HSE06 predicts that H interstitial defect in the vicinity of the orthorhombic Hf0.5Zr0.5O2(100)/a-SiO2 interface (on the a-SiO2 side, 0.9 Å from interface 1, bonds: 1 O at charge +1, 1 Si at charge -1) (remark: one site in one model; a metastable level; the H stays a proton, with its electrons on the stack's own atoms; this method missed its lab check; includes rebonding) has a vertical level above valence band of orthorhombic Hf0.5Zr0.5O2 (charge 0 to +1) of 3.90 eV, a relaxation energy after the vertical transition (charge 0 to +1) of 1.62 eV and a mass-weighted displacement ΔQ between the charge states (+1/0) of 5.0 amu^½ Å.